{"compound": "A15 AuTa₃", "system": "(001) biaxial strain, ε = -0.5%", "method": "r2SCAN", "density [g/cm³]": 17.50, "mean distance to the nearest neighbour [Å]": 2.672, "shortest distance from Au to its first shell of neighbours [Å]": 2.899, "longest distance from Au to its first shell of neighbours [Å]": 2.915, "strain normal to the (001) plane [%]": 0.288}
{"compound": "orthorhombic ordered SiZr₀.₅Ti₀.₅O₄", "space_group": "Cmm2", "method": "HSE06", "density [g/cm³]": 4.678, "mean distance to the nearest neighbour [Å]": 1.813, "lattice constant a [Å]": 6.176, "lattice constant b [Å]": 6.344, "lattice constant c [Å]": 5.858, "mean distance from the Si site to its 6 nearest neighbours [Å]": 1.811}
{"compound": "Ta5MoN6", "space_group": "P-6", "method": "r2SCAN", "density [g/cm³]": 13.30, "mean distance to the nearest neighbour [Å]": 2.074, "lattice constant a [Å]": 5.194, "lattice constant c [Å]": 5.796, "mean distance from the Mo site to its 6 nearest neighbours [Å]": 2.160}
{"compound": "AgCu2Sn", "space_group": "I-4m2", "method": "r2SCAN", "density [g/cm³]": 9.374, "mean distance to the nearest neighbour [Å]": 2.784, "lattice constant a [Å]": 3.937, "lattice constant c [Å]": 8.085, "mean distance from the Sn site to its 12 nearest neighbours [Å]": 2.809}
{"compound": "MgSc2CAs", "space_group": "P4/mmm", "method": "r2SCAN", "density [g/cm³]": 3.969, "mean distance to the nearest neighbour [Å]": 2.349, "lattice constant a [Å]": 4.477, "lattice constant c [Å]": 4.199, "mean distance from the As site to its 12 nearest neighbours [Å]": 3.101}
{"compound": "Y2Hf2RuIr3", "space_group": "I4mm", "method": "r2SCAN", "density [g/cm³]": 13.56, "mean distance to the nearest neighbour [Å]": 2.834, "lattice constant a [Å]": 4.583, "lattice constant c [Å]": 14.14, "mean distance from Ir to its 13 nearest neighbours [Å]": 3.027, "mean distance from Ru to its 13 nearest neighbours [Å]": 3.016}
{"compound": "trigonal HfCdN₂", "space_group": "P3m1", "method": "r2SCAN", "density [g/cm³]": 9.708, "mean distance to the nearest neighbour [Å]": 2.179, "lattice constant a [Å]": 3.311, "lattice constant c [Å]": 5.745, "mean distance from the Cd site to its 4 nearest neighbours [Å]": 2.299}
{"compound": "tetragonal ordered LiGa₀.₅Al₀.₅O₂", "space_group": "I4̄", "method": "r2SCAN", "density [g/cm³]": 3.487, "mean distance to the nearest neighbour [Å]": 1.831, "lattice constant a [Å]": 4.420, "lattice constant c [Å]": 8.513, "mean distance from the Li site to its 4 nearest neighbours [Å]": 1.976}
{"compound": "Zn4S3Te", "space_group": "Amm2", "method": "r2SCAN", "density [g/cm³]": 4.641, "mean distance to the nearest neighbour [Å]": 2.374, "lattice constant a [Å]": 3.949, "lattice constant b [Å]": 7.898, "lattice constant c [Å]": 11.13, "mean distance from the Zn site to its 4 nearest neighbours [Å]": 2.419}
{"compound": "orthorhombic NbWCSi", "space_group": "Pmm2", "method": "r2SCAN", "density [g/cm³]": 9.665, "mean distance to the nearest neighbour [Å]": 2.311, "lattice constant a [Å]": 2.854, "lattice constant b [Å]": 2.892, "lattice constant c [Å]": 6.596, "mean distance from the Nb site to its 2 nearest neighbours [Å]": 2.256}
{"compound": "trigonal WTa₅CN₅", "space_group": "P3m1", "method": "r2SCAN", "density [g/cm³]": 15.03, "mean distance to the nearest neighbour [Å]": 2.198, "lattice constant a [Å]": 2.944, "lattice constant c [Å]": 17.23, "mean distance from the W site to its 6 nearest neighbours [Å]": 2.189}
{"compound": "tetragonal ordered ZnSn₀.₅Ge₀.₅As₂", "space_group": "I4̄", "method": "r2SCAN", "density [g/cm³]": 5.401, "mean distance to the nearest neighbour [Å]": 2.472, "lattice constant a [Å]": 5.768, "lattice constant c [Å]": 11.49, "mean distance from the Zn site to its 4 nearest neighbours [Å]": 2.461}
{"compound": "trigonal SnZrS₄", "space_group": "P3m1", "system": "(2+2) SL", "method": "r2SCAN+D3(BJ)", "density [g/cm³]": 4.074, "mean distance to the nearest neighbour [Å]": 2.566, "lattice constant a [Å]": 3.665, "lattice constant c [Å]": 23.69, "mean distance from Sn to its 6 nearest neighbours [Å]": 2.571, "mean distance from Zr to its 6 nearest neighbours [Å]": 2.561}
{"compound": "hexagonal Zn₃YN₃", "space_group": "P6₃/mmc", "method": "HSE06", "density [g/cm³]": 6.280, "mean distance to the nearest neighbour [Å]": 2.101, "lattice constant a [Å]": 3.402, "lattice constant c [Å]": 17.26, "mean distance from the N site to its first shell of neighbours [Å]": 2.086}
{"compound": "orthorhombic iron(III) niobate", "space_group": "Pnc2", "method": "HSE06", "remark": "not the ground state", "density [g/cm³]": 5.414, "mean distance to the nearest neighbour [Å]": 1.915, "lattice constant a [Å]": 4.967, "lattice constant b [Å]": 4.672, "lattice constant c [Å]": 5.624, "mean distance from the Fe site to its 6 nearest neighbours [Å]": 2.032}
{"compound": "tetragonal InB₄PSb₄", "space_group": "I4̄", "method": "HSE06", "density [g/cm³]": 5.963, "mean distance to the nearest neighbour [Å]": 2.194, "lattice constant a [Å]": 8.398, "lattice constant c [Å]": 5.339, "mean distance from the B site to its 4 nearest neighbours [Å]": 2.242}